bare AlN (10-10) substrate, surface Al atom (bonded to 3 N, and to F of the adsorbate; 0.1 Å below the adsorbate-free surface's top heavy atom) beside intact adsorbed hexafluorobutadiene, surface concentration Γ = 1.08 nm⁻²
functional: r2SCAN ΔSCF on r2SCAN+rVV10 geometries
remark: its lab check passed, but had no case like this; at best metastable, as a reacted form is lower
Al 2p3/2 relative binding energy (substrate line set to zero): 0.76 eV
initial-state component of the Al 2p3/2 binding energy shift with respect to the substrate line: 0.51 eV
Al 2p3/2 final-state shift vs. the substrate line: 0.25 eV

α-cristobalite SiO2(101) with 4.9 OCH3 per nm², Al atom (in CH3AlCl; bonded to C and Cl, and to 2 O of the surface) of reacted AlMe2Cl (split into CH3AlCl (on O) and C2H6 (with CH3 from the slab, with no bond to the surface)), coverage 0.61 per nm²
functional: HSE06 ΔSCF on r2SCAN+rVV10 geometries
remark: not checked against measurements; other products may be lower
Al 2p3/2 core-level shift with respect to Al bound to 2 C and Cl in gaseous dimethylaluminum chloride: -1.73 eV